Simulation summary

formula & symmetry & case & theory & calculated minimum direct energy gap [eV] & experimental value \\
\hline
SrMgSeTe & R3m, #160 & - & v2-sregTM & 2.235 & - \\
PbSi5C6 & Pmm2, #25 & - & DFT-PBEsol & 0.694 & - \\
Ga4NAs2Sb & I-42m & at 0.5 GPa & B1WC & 1.254 & - \\
KNbO3 & P4mm & -1.5% uniaxial strain along [001] & DD-RSH-CAM & 4.913 & - \\
ordered Mg0.5Cd0.25Zn0.25O & R-3m, #166 & - & r²SCANh & 3.260 & - \\
KInCl3 & R3, #146 & +1% biaxial strain in the (0001) plane, other dimensions held & DFT-r2SCAN & 2.896 & - \\
ordered Si0.5Sn0.5 & P6_3mc, #186 & - & HSE12 & 1.151 & - \\
CaB2HfO6 & R-3c, #167 & -3.6% biaxial strain in the (0001) plane, other dimensions held & DFT-PBEsol & 5.071 & - \\
ordered CuIn0.5Ga0.5S2 & I-4, #82 & -1.5% uniaxial strain along [110] & DD-RSH-CAM & 2.217 & - \\
RbK2NaBr4 & P2/m & - & rev-vdW-DF2 & 3.934 & - \\
VRhGe & F-43m & on the lattice of VCoGe & DFT-HSE06 & 1.850 & - \\
chalcopyrite ZnGeP2 & I-42d & +3.6% biaxial strain in the (001) plane & DD-RSH-CAM & 1.560 & unstrained ZnGeP2 (chalcopyrite, I-42d): smallest direct gap 2.37 eV (298 K) \\